r2SCAN gives a Cu dopant on a Hf site in m-hafnium oxide (charge -2, 1 unpaired electron, Cu relaxed off the site) a Cu–O distance (7th nearest O among the neighbors of Cu and of its original site) of 2.92 Å and a k_stretch(Cu–O) for the 7th closest O to Cu among those adjacent to it or to its initial site of -0.7 eV/Å².